DFT results

Formula; Symmetry; System; Functional; Calculated VBM–CBM gap [eV]; lab value
Fe7Al2; P-3m1; -; HSE03; 0.00; -
Pb3SnS4; C2/m; -; GAM; 0.71; -
RuCuAl2; Cm; -; HSE06; 0.00; -
CaMgRb2I6; Pm; -; HISS; 4.36; -
BeZn3S2Se2; Amm2; -; LDA; 2.03; -
Pb2AlTaO6; P4/mmm; -; r²SCANh; 2.55; -
Cd2Be2S3Se; Amm2; external pressure of 10 GPa; HSE06; 2.77; -
Cs2Sn2Cl5I; Amm2; +1% (001) biaxial strain; HSE06; 2.03; -
MgCdZn4Te6; P3m1; -; LDA; 1.01; -
Na3SbS4; I-43m; -; HSE06; 3.21; -
MgCdZnTe3; Imm2; -; HISS+SOC; 2.22; -
Ti2FeIr2PdAl2; P-4m2; -; r²SCAN+SOC; 0.00; -
Sc6Sn2SiTe3; C2/m; external pressure of 1 GPa; HSEsol+SOC; 0.00; -
BaZnCd3; I4mm; -; r²SCAN+SOC; 0.00; -
TlGaSe2; Pmn21; -; CAM-B3LYP; 2.89; TlGaSe2 (C2/c): band gap 1.93 eV (indirect)
Pb5S3Se2; R-3m; -4.5% strain along [0001], no Poisson relaxation; CAM-B3LYP; 2.72; -
V2Pt3Zn; P4/mmm; -; r²SCAN+rVV10; 0.00; -
double perovskite Sr2AlTaO6; -; -; HSE06; 5.23; -
Ba2InSi3; Cm; -; HSEsol; 0.00; -
HfTiRu2; Fm-3m; +1.2% (001) biaxial strain; HSE06; 0.00; -
CsKBrI; R3m; +2% uniaxial strain along [0001]; HSE06; 4.72; -
Sr2Ag2PSb; Amm2; -; r²SCAN+D4; 0.00; -
wulfenite (PbMoO4); I41/a; external pressure of 6 GPa; HSE06; 3.28; -
BaBi2O6; P-31m; fixed SrBi2O6 cell; HSE06; 2.96; unstrained BaBi2O6 (P-31m): optical gap 1.93 eV (diffuse reflectance)